Simulation summary

The reaction N-H* + HfCp(NMe2)3 → N-Hf(C5H5)(NMe2)2* + HNMe2 (HfCp(NMe2)3 = (cyclopentadienyl)tris(dimethylamido)hafnium) at a full inhibitor layer of 2,2,6,6-tetramethyl-3,5-heptanedione (enol) (bound by Hthd + NH2* → C11H19O2* + NH3; 1.7 per nm²), less one molecule per cell, on amorphous Si3N4 surface with 4.3 NH2 nm⁻² and 4.3 NH nm⁻² (1.16 nm² supercell, gas pressure 10 Pa) was studied in transition-state theory on HSE06-D3(BJ)//r²SCAN+rVV10 (remark: not checked against measurements; its edge-sharing tetrahedra may be unusually reactive; one patch of a glass that a learned potential made; the reference layer relaxed to a lower form; the slab has a lower form; with estimated vibrations), where its Arrhenius activation energy of the reaction from the adsorbed state (250 °C) equals 0.92 eV, its log10 of the rate constant of the reaction from the adsorbed state in s⁻¹ (250 °C) equals 1.5, its log10 of the reverse rate constant in s⁻¹ (250 °C) equals 10.1 and its log10 of the reaction probability per collision (250 °C) equals -9.2.